Calculated properties

- β-Si₃N₄, C_Si-C_N complex, q = 0, point group Cs: HSE06 at r²SCAN's lattice mean C–N bond length (3 bonds, defect C atom nearest to N) 1.538 Å, carbon–carbon bond distance in the defect centre 1.553 Å